DFT results

WRh3 (space group P63/mmc), (10-11) surface, ending in 2 Rh over WRh by r²SCAN -> surface energy per unit area 3.0 J m⁻²
BiAsS3 (space group Pnma), (001) facet, terminated by S over Bi by r2SCAN+rVV10 -> surface energy per unit area 0.3 J m⁻²
WRu3 (space group P6_3/mmc), (0001) facet, terminated by WRu3 over WRu3 by r²SCAN -> surface energy per unit area 2.6 J m⁻²
GaAl3Sb4 (space group P-43m), (100) surface, ending in half a plane of Al over 2 Sb by r2SCAN+rVV10 -> surface energy per unit area 1.0 J m⁻²
NiCu3 (space group R-3m), (10-11) facet, terminated by half a plane of Cu over Cu and Ni by r²SCAN -> surface energy per unit area 1.9 J m⁻²
CaB3O3(OH)5·H2O (space group P-1), (001) surface, ending in H over H and O3H2 by r2SCAN+rVV10 -> surface energy per unit area 0.3 J m⁻²
rhodochrosite (MnCO3) (space group R-3c), (10-11) facet, terminated by half a plane of MnO2 over CO by r2SCAN+U -> surface energy per unit area 0.8 J m⁻²
Ga2VO4 (space group Imma), (101) facet, terminated by half a plane of V over Ga by r²SCAN -> surface energy per unit area 1.2 J m⁻²
CaMgPb (space group Pnma), (100) facet, terminated by Ca over Mg by r²SCAN -> surface energy per unit area 0.7 J m⁻²
SnTe2S6 (space group C2/m), (100) surface, ending in Te over 2 S by r2SCAN+rVV10 -> surface energy per unit area 0.3 J m⁻²
Bi2OS2 (space group Cmc21), (100) surface, ending in Bi2OS2 over Bi2OS2 by r²SCAN -> surface energy per unit area 0.5 J m⁻²
NaPrTiO4 (space group P4/nmm), (101) facet, terminated by O (out of TiO) over Ti (out of TiO) and 2 O by r²SCAN -> surface energy per unit area 1.1 J m⁻²
Ag4TeS5 (space group I4/m), (101) facet, terminated by half a plane of S over Ag, S and Ag by r²SCAN -> surface energy per unit area 0.4 J m⁻²
EuAuSb (space group P6_3/mmc), (0001) facet, terminated by half a plane of Eu over AuSb by r2SCAN+rVV10 -> surface energy per unit area 1.0 J m⁻²
double perovskite NaBa2ReO6, (110) facet, terminated by 2 O over NaBa2ReO2 by r²SCAN -> surface energy per unit area 0.8 J m⁻²
cubic perovskite RbMnCl3, (211) facet, terminated by half a plane of Cl over RbMnCl by r2SCAN+U -> surface energy per unit area 0.3 J m⁻²